B2GP-PLYP-D3(BJ)//ωB97X-D3(BJ) predicts that the gas-phase dissociative ionization e⁻ + AlMe2(OiPr) → AlMe2⁺ + OiPr + 2 e⁻ (remark: not checked against measurements) has a 0 K thermochemical threshold energy of 11.21 eV. transition-state theory on ωB97M-V//r²SCAN+rVV10 gives the reaction O-H* + MoO2Cl2 → O-MoO2Cl* + HCl at a full inhibitor layer of trichloro(propyl)silane (bound by Si(nPr)Cl3 + H* → SiC3H7Cl2* + HCl; 2.7 per nm²), less one molecule per cell, on amorphous Al2O3 with 7.2 OH per nm² (1.11 nm² cell, gas at 10 Pa) (remark: not checked against measurements; a higher saddle may lie on the way; one patch of a glass that a learned potential made; the slab has a lower form; with estimated vibrations) an Arrhenius activation energy referenced to the adsorbed state at 400 °C of 0.87 eV, a common logarithm of the forward reaction rate coefficient (per second, from the adsorbed state) at 400 °C of 6.7, a base-10 logarithm of the reverse rate coefficient in s⁻¹ at 400 °C of 8.3 and a log10 of the reaction probability per surface collision at 400 °C of -3.1. DFT-HSE06 predicts that a Ge atom occupying a B lattice site (Ge_B) in zinc-blende boron phosphide (remark: this charge state isn't settled) has a nearest-neighbor Ge-P distance (charge state 0) of 2.20 Å and an off-centre displacement of the Ge atom at charge 0 of 0.01 Å. RPBE predicts that a near-interface Si dangling bond with two Si neighbours and one O neighbour in Al:HfO2/SiO2/Si(001) (0.5 Å into the Si from interface 1, the upper (001) face of Si against SiO2, total charge 0, reaction: Si• + H2 → Si-H + H) (remark: one path at one site in one model; the end is hardly a minimum; the same calculation in HSE06 missed its lab check) has a back-reaction barrier, Eb,rev of 0.00 eV and a reaction energy ΔEr (EFS − EIS) of 1.05 eV. DLPNO-CCSD(T)/CBS//B3LYP-D4 plus ωB97M-V/SMD solvation gives the aqueous cleavage of the Si-C bond of Si(OH)F2-CH3 (a cluster model of a low-k organosilicate) by HF2⁻ (3 further explicit waters, etchant at 1 mol/L, an alternative to the lowest path found, associative path) (remark: this method missed its lab check) an effective activation Gibbs energy at 25 °C (maximum rise above the lowest preceding minimum, reactants included) of 144.8 kJ mol⁻¹. PBE0-D3(BJ)//ωB97X-D3(BJ) gives the gas-phase dissociation PH2(NHMe) → PH(NHMe) + H (remark: not checked against measurements) a BDE at 0 K of 3.05 eV. ωB97M-V/C-PCM//B3LYP-D4 predicts that the aqueous GeH2(SiH3)-OH + H3PO4 reaction (Ge–O cleavage, SiGe cluster model) (3 additional explicit water molecules, 1 M etchant, associative mechanism) (remark: this method missed its lab check; the change with temperature is unreliable) has a log10 k (Eyring, per bond, k in s⁻¹, 80 °C, 1 M etchant) of 3.8 and a log10 k (Eyring, per bond, k in s⁻¹, 160 °C, 1 M etchant) of 3.8. r²SCAN+rVV10 predicts that antipolar Pbca-HfO2 with 12.5% of the host cations replaced by gadolinium and 12.5% by niobium (unstressed, disorder represented by a single Hf24Gd4Nb4O64 quasirandom cell) (remark: not checked against measurements) has a shortest pseudocubic lattice parameter of 5.024 Å, a second-longest pseudocubic lattice parameter of 5.083 Å and a largest of the three pseudocubic cell lengths of 5.243 Å. DFT-r2SCAN gives an O atom (bonded to 2 In and 1 Ga; 3.33 Å from the defect) at interstitial H (charge -1; as a hydroxyl; nearest metals Ga at 2.5 Å, Zn at 2.7 Å, In at 3.0 Å, In at 3.2 Å and Zn at 3.6 Å) in InGaZnO4 (amorphous) (remark: not checked against measurements; a learned potential made the glass; metals trap two of the electrons, and in HSE06 such forms are almost never as stable as charge +1; includes a lasting rearrangement of the glass; without the cell's charged background, about 0.2 eV higher per unit of positive charge; with the core hole its sign may differ) a ΔEB(O 1s, initial state) with respect to the pristine-film O average of -0.10 eV and a ΔEB(O 1s, initial state) with respect to the same site in the defect-free cell of 0.02 eV. rev-vdW-DF2//r²SCAN+rVV10 predicts that the reaction HfCl4 → HfCl3* + Cl* at a full inhibitor layer of pivalic acid (bound by tBuCOOH → C5H9O2* + ½ H2; 3.8 per nm²) on clean (0001) surface of ruthenium (in-plane cell area 1.57 nm²) (remark: not checked against measurements; the top may be a constrained point on the way into the layer) has a transition-state level, with the zero of energy at the separated reactants of -0.08 eV and a ΔETS, inhibited minus uninhibited surface, each at its best site of 2.25 eV. transition-state theory on RPBE//r²SCAN+rVV10 predicts that the reaction Cl* + H* → HCl(g) (recombinative desorption; both atoms leave one Ge atom) with both atoms from the first of two neighbouring top atoms that aren't dimerised (GeH-Cl and SnH-H) on otherwise H-terminated Ge(001)-(2×1) (in-plane supercell area 2.56 nm²) (remark: r2SCAN+rVV10 missed its lab check on barriers) has a log10 k (k in s⁻¹) at 300 °C of 0.2, a log10 k (k in s⁻¹) at 400 °C of 2.2 and a log10 k (k in s⁻¹) at 500 °C of 3.7. r²SCAN+rVV10//rev-vdW-DF2 gives SiH3N(CH3)2 adsorbed on Si-terminated CoSi2(111) precovered with 16.1 Si per nm² (1.12 nm² cell) (remark: the same calculation in rev-vdW-DF2 missed its lab check on clean surfaces) an adsorption energy E_ads (negative = bound) of -1.00 eV and a coverage-induced change in adsorption energy from the clean surface (positive if weaker) of 0.15 eV. LAK on r²SCAN geometries gives an O atom (neighbours Ga at 1.83 Å (which has 3 O), Zn at 1.93 Å (4 O), Ga at 1.95 Å (6 O); 2.91 Å from the defect) at an O vacancy holding one H (charge 0; as H on metal; the missing O was bonded to 3 Ga; nearest metals Ga at 1.9 Å, Ga at 1.9 Å, Ga at 2.0 Å, Ga at 3.6 Å and Zn at 3.7 Å) in Ga-Zn-O in the amorphous phase (Ga:Zn at. ratio 5:1) (remark: not checked against measurements; a learned potential made the glass; this form is never the stable one in HSE06) an isotropic component of the ¹⁷O hyperfine tensor of -111 MHz, a smallest-magnitude ¹⁷O A-tensor principal component of -86.0 MHz, a ¹⁷O hyperfine tensor eigenvalue of second-largest magnitude of -87.0 MHz and a principal value of A(¹⁷O) with the largest magnitude of -159 MHz. rev-vdW-DF2 predicts that the reaction Ir(EtCp)* → Ir(cyclo[C(CHCH3)CHCHCHCH])* + H* on Al/Ir-terminated IrAl(110) has a C-H bond length in the transition state (breaking bond) of 1.67 Å, a rigid-slab imaginary frequency at the first-order saddle point, given as a positive number of 482 1/cm, a transition-state net Bader charge of the adsorbate of -0.84 e and an E_ZPE(TS) − E_ZPE(IS) of -0.19 eV. LC-ωPBE-D3(BJ)/SMD//B3LYP-D4 with no outer waters and a literature proton hydration energy predicts that the aqueous equilibrium [VO2(OH)2]⁻ + Cl⁻ + H⁺ ⇌ [VO2Cl(OH)]⁻ + H2O (remark: not checked against measurements, and ωB97M-V/SMD's mean absolute error on binding constants is 8.1 log units) has a common logarithm of the reaction equilibrium constant at 25 °C of 10.2. DFT-r2SCAN predicts that an O atom (bonded to 2 Ga and 1 Zn; 2.77 Å from the defect) at interstitial H (charge -1; as H on metal; nearest metals Zn at 1.7 Å, Ga at 1.9 Å, Ga at 2.5 Å, Ga at 2.8 Å and Zn at 3.1 Å) in a-InGaZnO (In:Ga:Zn = 1:2:1) (remark: such values missed their lab check; a learned potential made the glass; usually not the lowest form at this charge; includes a lasting rearrangement of the glass) has a ¹⁷O quadrupolar coupling constant C_Q of 5.16 MHz and an asymmetry parameter of the nuclear quadrupole interaction of 0.73. PBEsol on HSE06 geometries gives a complex of a substitutional Al atom and Fe in an interstitial position (Al_Si–Fe_i) in Si (silicon) (charge 0, spin 3/2, about Cs symmetry, nucleus: Si with 4 Si at 2.32 to 2.39 Å and 1 Fe at 2.50 Å, 2.5 Å from the atom with the most spin) (remark: the isotropic part lacks core polarization) an isotropic HFCC of ²⁹Si of 2.73 MHz and a ²⁹Si dipolar hyperfine coupling T (A∥ = a_iso + 2T) of 0.84 MHz. scalar-relativistic LDA gives a free pair of neutral helium and technetium atoms (lowest electronic state found, relative to the separated-atom limit) (remark: not checked against measurements) an interatomic potential energy U(r) at r = 0.7 Å of 68.28 eV, an interatomic potential energy U(r) at r = 0.8 Å of 41.34 eV, an interatomic potential energy U(r) at r = 0.9 Å of 25.29 eV, an interatomic potential energy U(r) at r = 1 Å of 15.37 eV, an interatomic potential energy U(r) at r = 1.1 Å of 9.209 eV and an interatomic potential energy U(r) at r = 1.2 Å of 5.431 eV. r²SCAN+rVV10 gives the ligand transfer F* + TiCl4 → Cl* + TiFCl3, which hands Cl to a top Zn atom (originally bonded to 4 F and 1 O) on fluorinated wurtzite ZnO(10-10) with 11.9 F/nm² (1.34 nm² slab cell) (remark: not checked against measurements; a ligand has nearly transferred in the adsorbed state; the surface is metastable, as it has a lower form) an energy of adsorption before the reaction step (negative if bound) of -1.68 eV. DFT-PBEsol gives layered h-AlN (constrained flat) doped with 2.08 cat.% Be and with O on 2.08% of the anion sites (unstressed, disorder represented by a single Al47BeN47O quasirandom cell) (remark: not checked against measurements) an a-axis length of 3.297 Å and a lattice constant c of 4.136 Å. ωB97M-V//ωB97X-D3(BJ) predicts that the unimolecular gas-phase decomposition of the rearranged MoO2HCl monocation to Mo(O)HCl + O⁺ (remark: not checked against measurements) has a 0 K dissociation energy of 11.07 eV. RPBE//rev-vdW-DF2 predicts that the reaction ScCl3* + Al* → ScCl2* + AlCl* on Al/Sc-terminated Al3Sc(111) precovered with 16.4 Al per nm² (slab cell with a surface area of 1.16 nm²) (remark: the surface itself rearranges; the layer rearranges into a lower form than its reference) has a transition-state energy relative to that on the clean surface, both referenced to the gas phase of 0.33 eV. DFT-r2SCAN predicts that interstitial Al diffusion in monoclinic zirconia (path: the lowest for long-range travel within one plane, charge +3) (remark: not checked against measurements) has a lowest principal value of the elastic dipole difference, saddle point minus orientation-averaged ground state (positive = expansive) of -14.7 eV, a middle eigenvalue of ΔP = P_saddle − ⟨P_ground state⟩, with ⟨ ⟩ the average over orientations (positive for lattice expansion) of 7.6 eV and a highest principal value of the activation elastic dipole tensor (saddle point minus orientation-averaged ground state, positive for expansion) of 16.9 eV. r²SCAN+rVV10 with HSE06 band edges gives a Zn atom occupying a Hf lattice site (Zn_Hf) in 1T-hafnium disulfide (P-3m1) (growth conditions chosen to minimise the dopant's formation energy, chemical potentials of -1.79 eV (Zn) and -5.1 eV (Hf) referenced to the elements) (remark: not checked against measurements) a defect formation energy of the 0 charge state for EF at the valence band edge of 2.63 eV, a defect formation energy of the -2 charge state for EF at the valence band edge of 3.60 eV and a formation energy with the Fermi level at midgap of 1.74 eV. ωB97M-V//ωB97X-D3(BJ) predicts that the gas-phase dissociation InH2(NHtBu)⁻ → InH2 + NHtBu⁻ (remark: not checked against measurements) has a 0 K dissociation energy of 2.68 eV. HSE06 (partly with r²SCAN force constants) + T-matrix and Boltzmann transport gives Mg in an interstitial position (Mg_i) in cubic boron arsenide (N_defect = 1e20 cm^-3, charge state +2, free-carrier scattering omitted) (remark: the same calculation in r2SCAN missed its lab check on dopants that give free carriers; from a small supercell, whose images affect the defect strongly) a lattice thermal conductivity suppression (1 − κL/κL,0) at 300 K of 89 % and a 300 K thermal resistivity rise due to defects of 4.9 m K/kW. HSE06-D3(BJ)//r²SCAN+rVV10 predicts that the reaction Si* + TaF5(g) → [1 Ta in Si's place, with 1 F adsorbed]* + SiF4(g) at a top Si atom (originally bonded to 4 O) on a-SiO2 carrying 1.4 free OH nm⁻² (1.45 nm² slab cell) (remark: not checked against measurements; one patch of a glass that a learned potential made; the site is in a strained three-membered ring; the surface is metastable, as it has a lower form) has a reaction energy of the conversion of -1.31 eV. DFT-r2SCAN predicts that interstitial O in a stack of monoclinic HfO2(010) between W(110) electrodes with 5.6 more O per nm² (in m-HfO2, 9.7 Å from the electrode surface plane at interface 1, areal density 9.4×10¹³ cm⁻²) (remark: one site in one model) has a defect charge q for the Fermi level at that of the electrode of -2 e, a number of electrons the electrode gains from the defect, from Bader analysis of -0.82, a Bader charge on O of -1.32 e and a d(O–Hf), shortest bond of the O atom of 2.07 Å. scalar-relativistic CCSD(T) gives a free pair of neutral carbon and rhenium atoms (vs. Ecm, classical scattering on the repulsive part of V(r), lowest state found) (remark: not checked against measurements) a transport cross section at 100 eV of 2.59 Å², a transport cross section at 300 eV of 1.59 Å², a transport cross section at 1000 eV of 0.794 Å² and a transport cross section at 3000 eV of 0.372 Å². PBEsol ΔSCF on r²SCAN+rVV10 geometries predicts that a C atom (in C6H19N3Si; bonded to 3 H and N; one of 6 alike) of reacted SiH(NMe2)3 (rearranged) on Ir(111), with a quarter layer of O in fcc hollows (2×2) (coverage 0.98 per nm²) (remark: its lab check passed, but had no case like this; other products may be lower) has a C 1s core-level binding energy (CLBE, Fermi-level reference, aligned to one measured peak) of 285.53 eV. DFT-r2SCAN predicts that Ag2LaSi2 (I4/mmm) (r2SCAN lattice parameters and atomic positions) has an average carrier speed at the Fermi level of 7.81 ×10⁵ m/s. r²SCAN+rVV10 predicts that a vacuum-separated Hf0.5Zr0.5O2 (111) slab containing 2 cation layers and constructed from the monoclinic structure (space group P21/c) (layer-by-layer Hf/Zr alternation, 4 O per surface exchanged for F (2 F per O) in a 49 Å² cell) (remark: not checked against measurements; it may have no barrier to the lower form; only metastable) has a mean bond length of F bound to 1 cation (at the face with the lower vacuum level) of 1.91 Å, a mean Bader charge of F bound to 1 cation (at the face with the lower vacuum level) of -0.67 e, a mean bond length of fluorine with 2 cation neighbours on the face of lower vacuum level E_vac of 2.10 Å, an avg. F Bader charge (bound to 2 cations, lower-E_vac face) of -0.74 e, a mean bond length of fluorine with 3 cation neighbours on the face of lower vacuum level E_vac of 2.20 Å and an avg. F Bader charge (bound to 3 cations, lower-E_vac face) of -0.77 e.